DFT results

| crystal | symmetry | system | method | remark | result |
|---|---|---|---|---|---|
| cubic SrPt4Ge12 | #204 | - | rev-vdW-DF2 | - | electronic DOS in a window of about ±0.4 eV centered on the Fermi energy 0.482 states/eV per atom |
| tetragonal ordered W0.5Mo0.5Si | #99 | - | PBEsol | - | electronic DOS in a window of about ±0.4 eV centered on the Fermi energy 0.322 states/eV per atom |
| HfZrS2Te2 | Cm | - | rVV10 | - | average volume per atom 27.5 Å3/atom |
| triclinic Ag2CdSnS2Se2 | #1 | - | WC | doubtful: it includes the strain energy of another functional's geometry | ΔE_f -0.26 eV per atom |
| CrB-type ScSi | #63 | (100) facet, 9.9 Å film | r2SCAN | - | ⟨d_NN⟩ 2.573 angstrom; film thickness (nucleus to nucleus) 8.071 angstrom; minimum distance between any two atoms 2.346 angstrom |
| triclinic TiS2I2 | #2 | two-dimensional crystal, 1 layer | HLE17 | - | conduction band minimum below the vacuum level 6.40 eV |
| hexagonal TaFeGe | #186 | (11-20) facet, 8.1 Å film | PBEsol | doubtful | surface energy γ 2.38 J/m^2 |
| Zn3Ga2Ge3N8 | Cmm2 | Pb substituting for Ga (site 1 of 2), 1 in 4 | r2SCAN | - | electronic DOS in a window of about ±0.4 eV centered on the Fermi energy 0.081 states/eV per atom |
| rhombohedral CoRhF6 | #148 | (11-20) facet, 9.9 Å film | r2SCAN+rVV10 | - | calculated band gap 0.18 eV |
| trigonal K2MgCoH6 | #164 | - | PET-OMat-S (machine-learned potential) | - | average volume per atom 14.4 Å3/atom |
| CdZn2Se3 | P3m1 | Cu substituting for Zn (site 1 of 2), 1 in 8 | r2SCAN | - | cell length a 4.095 angstrom; unit-cell edge length c 10.12 angstrom; ⟨d⟩ from the doped site to its 4 NNs 2.433 angstrom; ΔV/V (per-atom volumes) -0.993 % |
| hexagonal Nb2NiAl3 | #194 | (10-10) facet, 8.9 Å film | SOGGA | - | workfunction 4.05 eV |